Computed values

## α-cristobalite SiO$_{2}$(101) surface with 4.9 single silanol groups per nm², band of the Si-O stretch of OH bonded to Si (mixed with the motion of the slab's own bonds; 5 modes per cell) at the reacting site after the step O-SiMe3* + Al2Me6 → O-Al2Me5* + SiMe4 (earlier: SiMe3(NMe2) binds at O-H and loses NMe2 as HNMe2), 1.6 nm² surface cell
PBEsol results
remark: such values missed their lab check in r2SCAN+rVV10; the product may have lower forms
harmonic wavenumber (intensity-weighted mean): 954 cm-1